DFT results

compound  system  functional  remark  result
amorphous InGaZnO4 bearing 6.9 OH groups per square nanometer  surface Ga atom (bonded to 5 O; 4.4 Å below the adsorbate-free surface's top heavy atom) beside the adsorbed product of the step O-AlMeCl* + H2O → O-AlCl(OH)* + CH4 (earlier: AlMe2Cl monomer binds at O-H and loses Me as CH4), coverage 0.86 × 10¹⁴ cm⁻²  r²SCAN ΔSCF on r²SCAN+rVV10 geometries  its lab check passed, but had no case like this; one small patch, and a learned potential made the glass; the surface is metastable, as it has a lower form; the product may have lower forms  ΔBE(Ga 2p3/2) vs. the substrate peak 0.26 eV; ΔBE_initial(Ga 2p3/2) vs. substrate peak 0.10 eV; final-state contribution to the Ga 2p3/2 core-level shift relative to the substrate peak 0.16 eV
clean GaN(10-10) surface  surface Ga atom (bonded to 3 N, and to Cl of the adsorbate; level with the adsorbate-free surface's top heavy atom) beside reacted SiH2Cl2 (split into ClH2Si (on Ga and N) and Cl (on Ga)), coverage 1.01 × 10¹⁴ cm⁻²  HSE06 ΔSCF on r²SCAN+rVV10 geometries  its lab check passed, but had no case like this; other products may be lower  ΔBE(Ga 2p3/2) vs. the substrate peak 0.95 eV
clean GaAs(110) surface  surface Ga atom (bonded to 3 As, and to C of the adsorbate; 0.1 Å below the adsorbate-free surface's top heavy atom) beside reacted GaMe3 (split into C2H6Ga (on As) and CH3 (on Ga)), coverage 0.74 × 10¹⁴ cm⁻²  r²SCAN ΔSCF on r²SCAN+rVV10 geometries  its lab check passed, but had no case like this; other products may be lower  ΔBE(Ga 2p3/2) vs. the substrate peak -0.40 eV; ΔBE_initial(Ga 2p3/2) vs. substrate peak -0.68 eV; final-state contribution to the Ga 2p3/2 core-level shift relative to the substrate peak 0.28 eV
α-cristobalite SiO2(101) with 4.9 single silanols per nm²  Ga atom (in C2H6GaO; bonded to O and C, and to 2 O of the surface) of the adsorbed product of the step O-GaEt2* + H2O → O-GaEt(OH)* + C2H6 (earlier: GaEt3 binds at O-H and loses Et as C2H6), coverage 0.61 per nm²  PBEsol ΔSCF on r²SCAN+rVV10 geometries  not checked against measurements; the product may have lower forms  core-level Ga 2p3/2 binding-energy shift (relative to Ga bonded to 3 C in gaseous GaEt3) 0.68 eV
a-Si3N4 with 4.3 NH2/nm² and 4.3 NH/nm²  Ga atom (bonded to 3 C, and to N of the surface) of intact adsorbed GaMe3, coverage 0.86 × 10¹⁴ cm⁻²  r²SCAN ΔSCF on r²SCAN+rVV10 geometries  not checked against measurements; one small patch, and a learned potential made the glass; the surface is metastable, as it has a lower form  ΔEB(Ga 2p3/2) with Ga bonded to 3 C in gas-phase GaMe3 as zero -2.92 eV; initial-state part of the Ga 2p3/2 shift (relative to Ga bonded to 3 C in gaseous GaMe3) -1.66 eV; final-state (screening) part of the Ga 2p3/2 shift (relative to Ga bonded to 3 C in gaseous GaMe3) -1.26 eV
pristine p(2×2)-reconstructed Si(100) with buckled dimers  Ga atom (in C2H6Ga; bonded to 2 C, and to Si of the surface) of reacted GaMe3 (split into C2H6Ga (on Si) and CH3 (on Si)), coverage 0.85 × 10¹⁴ cm⁻²  r²SCAN ΔSCF on r²SCAN+rVV10 geometries  not checked against measurements; other products may be lower  ΔEB(Ga 2p3/2) with Ga bonded to 3 C in gas-phase GaMe3 as zero -1.04 eV; initial-state part of the Ga 2p3/2 shift (relative to Ga bonded to 3 C in gaseous GaMe3) 1.30 eV; final-state (screening) part of the Ga 2p3/2 shift (relative to Ga bonded to 3 C in gaseous GaMe3) -2.34 eV
Ru(0001), with a quarter layer of O in hcp hollows (2×2)  Ga atom (in C4H10Ga; bonded to 2 C, and to 3 Ru of the surface) of reacted GaEt3 (split into C4H10Ga (on Ru) and C2H5 (on Ru)), coverage 0.99 per nm²  RPBE ΔSCF on r²SCAN+rVV10 geometries  not checked against measurements; other products may be lower  core-level Ga 2p3/2 binding-energy shift (relative to Ga bonded to 3 C in gaseous GaEt3, after adding the adsorbate-free surface's work function) -1.66 eV
β-phase Ga2O3 (010) facet with a hydroxyl layer of 5.8 terminally bound and 5.8 bridge-bonded OH per nm²  surface Ga atom (bonded to 4 O, and to N of the adsorbate; 1.8 Å below the adsorbate-free surface's top heavy atom) beside the adsorbed product of the step OH* + aniline → NHPh* + H2O, coverage 0.73 × 10¹⁴ cm⁻²  r²SCAN ΔSCF on r²SCAN+rVV10 geometries  its lab check passed, but had no case like this; the product may have lower forms  ΔBE(Ga 2p3/2) vs. the substrate peak -0.27 eV; ΔBE_initial(Ga 2p3/2) vs. substrate peak -0.17 eV; final-state contribution to the Ga 2p3/2 core-level shift relative to the substrate peak -0.10 eV
hydroxylated α-Al2O3(0001), with 15.3 bridging OH per nm²  Ga atom (bonded to 3 F, and to O of the surface) of intact adsorbed GaF3, coverage 0.73 per nm²  r²SCAN ΔSCF on r²SCAN+rVV10 geometries  not checked against measurements  gallium 2p3/2 core-electron binding energy shift (ΔCEBE) from Ga bonded to 3 F in gaseous GaF3 -4.00 eV; initial-state contribution to the gallium 2p3/2 chemical shift from gallium with 3 bonded fluorine neighbours in GaF3 vapour -2.54 eV; final-state contribution to the Ga 2p3/2 core-level shift relative to Ga bonded to 3 F in gas-phase GaF3 -1.46 eV
clean GaSb(110) surface  surface Ga atom (bonded to 3 Sb; 0.8 Å below the surface's top heavy atom; one of 6 alike)  r²SCAN ΔSCF on r²SCAN+rVV10 geometries  the substrate's Ga line converged slowly; less sure, as electrons probably drifted into a level that the hole pulls down  ΔBE(Ga 2p3/2) vs. the substrate peak 0.27 eV; final-state contribution to the Ga 2p3/2 core-level shift relative to the substrate peak 0.12 eV
bare MgO(100)  Ga atom (bonded to 3 C, and to O of the surface) of intact adsorbed GaMe3, coverage 0.71 per nm²  r²SCAN ΔSCF on r²SCAN+rVV10 geometries  not checked against measurements  ΔEB(Ga 2p3/2) with Ga bonded to 3 C in gas-phase GaMe3 as zero -2.22 eV; initial-state part of the Ga 2p3/2 shift (relative to Ga bonded to 3 C in gaseous GaMe3) -1.08 eV; final-state (screening) part of the Ga 2p3/2 shift (relative to Ga bonded to 3 C in gaseous GaMe3) -1.14 eV
bare C54-TiSi2(001)  Ga atom (bonded to 3 C, and to Si and Ti of the surface) of intact adsorbed GaMe3, coverage 0.64 per nm²  r²SCAN ΔSCF on r²SCAN+rVV10 geometries  not checked against measurements; the thin slab distorts; the surface is metastable, as it has a lower form; at best metastable, as a reacted form is lower  core-level Ga 2p3/2 binding-energy shift (relative to Ga bonded to 3 C in gaseous GaMe3, after adding the adsorbate-free surface's work function) -3.10 eV; initial-state part of the Ga 2p3/2 shift (relative to Ga bonded to 3 C in gaseous GaMe3, after adding the adsorbate-free surface's work function) -0.14 eV; final-state (screening) part of the Ga 2p3/2 shift (relative to Ga bonded to 3 C in gaseous GaMe3, after adding the adsorbate-free surface's work function) -2.96 eV
pristine Ir(111)  Ga atom (bonded to 3 C) of intact adsorbed GaMe3, coverage 0.98 × 10¹⁴ cm⁻²  RPBE ΔSCF on r²SCAN+rVV10 geometries  not checked against measurements; at best metastable, as a reacted form is lower; a charge-transfer final state, so the main line may lie higher  core-level Ga 2p3/2 binding-energy shift (relative to Ga bonded to 3 C in gaseous GaMe3, after adding the adsorbate-free surface's work function) -0.60 eV
Si0.5Ge0.5(100)-(2×1), with one H on each dimer atom  Ga atom (in C2H6Ga; bonded to 2 C, and to Ge of the surface) of reacted GaMe3 (split into C2H6Ga (on Ge) and CH3 (on Si)), coverage 0.82 per nm²  r²SCAN ΔSCF on r²SCAN+rVV10 geometries  not checked against measurements; one random arrangement of the alloy; other products may be lower  ΔEB(Ga 2p3/2) with Ga bonded to 3 C in gas-phase GaMe3 as zero -1.13 eV; initial-state part of the Ga 2p3/2 shift (relative to Ga bonded to 3 C in gaseous GaMe3) 0.99 eV; final-state (screening) part of the Ga 2p3/2 shift (relative to Ga bonded to 3 C in gaseous GaMe3) -2.12 eV